an extra Y atom in amorphous Ir45Ta55 (relaxed from the largest voids, mean over sites) was studied in r2SCAN (remark: not checked against measurements; a learned potential made the glass), where its solution energy (against bulk Y) equals 1.10 eV and its solution energy at the easiest hop's saddle (against bulk Y) equals 4.21 eV. Within r2SCAN, the Si(Ag) defect in Ag (Fm-3m) (remark: not checked against measurements) is found to have a solution energy (against bulk Si) of 0.84 eV. an added Be atom in a-Ir45Ta55 (geometry-optimized from the largest cavities, site average) was studied in PBEsol on r²SCAN geometries (remark: not checked against measurements; a learned potential made the glass), where its solution energy (against bulk Be) equals -0.82 eV and its solution energy at the easiest hop's saddle (against bulk Be) equals 0.49 eV. Within r2SCAN, Fe on B's site in HfB2 (P6/mmm) (rich limits set by the pure elements or spontaneous vacancies, ignoring other compounds) (remark: not checked against measurements; may not be converged with the cell's size) is found to have a solution energy (Hf-rich, Fe from bulk Fe) of 2.74 eV and a solution energy (B-rich, Fe from bulk Fe) of 4.34 eV. Bi on W's site in WN (Pm-3m) was studied in r2SCAN (remark: not checked against measurements), where its solution energy (against bulk Bi and bulk W) equals 6.62 eV. Within r2SCAN, the Rh(Ti) defect in TiN (Fm-3m) (remark: not checked against measurements) is found to have a solution energy (against bulk Rh and bulk Ti) of 5.73 eV. One triplet O2 molecule in TiO2 in non-crystalline form (lowest-energy solute site in one amorphous cell, centred 2.49 Å from the nearest atom of the solute-free host, minimum solute–host separation r(O–O) = 2.69 Å) was studied in PBE0-D3(BJ) on r²SCAN+rVV10 geometries (remark: not checked against measurements; a learned potential made the glass; the search can miss sites where the gas takes an electron or reacts), where its solution energy (from the free gas, negative if bound) equals 0.21 eV. Within RPBE on rescaled r²SCAN geometries, the Cl(i) defect in AlTi (P4/mmm) (lowest-energy configuration, first shell of Cl: 1 Al + 4 Ti, host Al no longer on lattice sites, Cl chemical potential from Cl2 gas) (remark: not checked against measurements; run without spin, though r2SCAN would give the crystal moments) is found to have a solution energy (without zero-point energy) of 2.30 eV and a solution energy (with zero-point energy from r2SCAN) of 2.35 eV. The Ca(Au) defect in Al2Au (Fm-3m) (chemical potentials bounded by the elemental phases or spontaneous vacancy formation, competing compounds not considered) was studied in RPBE on r²SCAN geometries (remark: not checked against measurements), where its solution energy (Au-rich, Ca from bulk Ca) equals 3.36 eV and its solution energy (Al-rich, Ca from bulk Ca) equals 2.11 eV. The K(Rh) defect in RhSi (Pnma) was studied in PBEsol on r²SCAN geometries (remark: not checked against measurements), where its solution energy (against bulk K and bulk Rh) equals 6.10 eV. Within PBEsol on r²SCAN geometries, Bi on Nb's site in Nb4N3 (I4/mmm) (the lowest of the inequivalent sites, rich limits set by the pure elements or spontaneous vacancies, ignoring other compounds) (remark: not checked against measurements) is found to have a solution energy (Nb-rich, Bi from bulk Bi) of 5.87 eV and a solution energy (N-rich, Bi from bulk Bi) of 3.84 eV. Within HSE06 on r²SCAN geometries, an extra Ca atom in amorphous ZrO2 (charge +2, Fermi level at mid-gap, mean over cells' lowest sites) (remark: not checked against measurements; a learned potential made the glass) is found to have a solution energy (against a free Ca atom) of -6.69 eV. One N2 molecule in amorphous HfAl2O5 (at one cell's lowest site, centred 2.12 Å from the nearest atom of the undisturbed glass, closest contact N to O 2.40 Å) was studied in PBE0-D3(BJ) on r²SCAN+rVV10 geometries (remark: not checked against measurements; a learned potential made the glass; for the intact gas, which may also react with the glass), where its solution energy (from the free gas, negative if bound) equals 0.83 eV. Within RPBE on r²SCAN geometries, titanium-site vanadium in TaTiN2 (I41/amd) (ordered phase of the alloy) (remark: not checked against measurements) is found to have a solution energy (against bulk V and bulk Ti) of 1.50 eV. The Sc(Ti) defect in TiSi2 (Fddd) (chemical potentials bounded by the elemental phases or spontaneous vacancy formation, competing compounds not considered) was studied in PBEsol on r²SCAN geometries (remark: not checked against measurements), where its solution energy (Ti-rich, Sc from bulk Sc) equals 0.83 eV and its solution energy (Si-rich, Sc from bulk Sc) equals -1.18 eV. The Be(Si) defect in Ti5Si3 (P63/mcm) (chemical potentials bounded by the elemental phases or spontaneous vacancy formation, competing compounds not considered) was studied in PBEsol on r²SCAN geometries (remark: not checked against measurements), where its solution energy (Ti-rich, Be from bulk Be) equals -0.09 eV and its solution energy (Si-rich, Be from bulk Be) equals 2.15 eV.